Computed values

[r2SCAN] Al2Pd8Ti [C2/m, #12]: states at the Fermi level = 0.49 per eV per atom
[r²SCAN+rVV10] Bi3Ca7N2 [Cmmm, #65]: states at the Fermi level = 0.35 per eV per atom
[r2SCAN] Rh3Mn3Se8 [R-3m, #166]: states at the Fermi level = 0.22 per eV per atom
[r2SCAN] GaAuMg [F-43m, #216]: states at the Fermi level = 0.37 per eV per atom
[r2SCAN] Mo2FeNi [P4/mmm]: states at the Fermi level = 0.71 per eV per atom
[r2SCAN] Ru2PdAl3 [P4/mmm]: states at the Fermi level = 0.36 per eV per atom
[r2SCAN] La2Ni2Zn [Cmmm]: states at the Fermi level = 0.77 per eV per atom
[r2SCAN] AlZn9Ag2 [P4/mmm, #123]: states at the Fermi level = 0.27 per eV per atom
[r2SCAN] In2Pt8Pd [Immm, #71]: states at the Fermi level = 0.83 per eV per atom
[r2SCAN] CuNiBaGe [R3m, #160]: states at the Fermi level = 0.42 per eV per atom
[r2SCAN] ScCo3Si7 [R-3c]: states at the Fermi level = 0.16 per eV per atom
[r2SCAN] Ba2Mg4InSn3 [P-4m2]: states at the Fermi level = 0.29 per eV per atom
[r2SCAN] La10Ge3Te3 [P-62m]: states at the Fermi level = 0.69 per eV per atom
[r2SCAN] Cr3Ti2Si4 [P2_1/c, #14]: states at the Fermi level = 0.38 per eV per atom
[r2SCAN] Ca2Sc3Ge4 [Pnma]: states at the Fermi level = 0.47 per eV per atom
[r2SCAN] Rh5Ba2B4 [Fmmm, #69]: states at the Fermi level = 0.44 per eV per atom
[r2SCAN] Al4Au3Ba [P4/mmm, #123]: states at the Fermi level = 0.39 per eV per atom
[r2SCAN] ZnAu8 [I4/mmm, #139]: states at the Fermi level = 0.31 per eV per atom
[r2SCAN] Cu5Sb2 [Ibam, #72]: states at the Fermi level = 0.30 per eV per atom
[r2SCAN] LaIrO5 [P-1]: states at the Fermi level = 0.15 per eV per atom
[r2SCAN] Rh6ScSb4 [P-6m2, #187]: states at the Fermi level = 0.54 per eV per atom
[r2SCAN] CoLaSi2 [R-3m, #166]: states at the Fermi level = 0.42 per eV per atom
[r2SCAN] Ca2IrPd3Si4 [P-4m2]: states at the Fermi level = 0.35 per eV per atom
[r2SCAN] InFeLa4 [Immm, #71]: states at the Fermi level = 0.82 per eV per atom
[r2SCAN] Cu2Zr9P4 [P4/mbm, #127]: states at the Fermi level = 0.80 per eV per atom
[r2SCAN] GaNi2LaSb [P4/nmm, #129]: states at the Fermi level = 0.54 per eV per atom
[r2SCAN] Ag2Y5 [C2/c, #15]: states at the Fermi level = 0.80 per eV per atom
[r2SCAN] BiAu4Pd3 [I4/mmm, #139]: states at the Fermi level = 0.36 per eV per atom
[r2SCAN] Fe5As [C2/m]: states at the Fermi level = 0.57 per eV per atom
[r2SCAN] SnCu2Pd8 [C2/m, #12]: states at the Fermi level = 0.61 per eV per atom
[r2SCAN] Zn2La8Ge [C2/m, #12]: states at the Fermi level = 0.98 per eV per atom
[r2SCAN] Ca2Rh3In [R-3m]: states at the Fermi level = 0.52 per eV per atom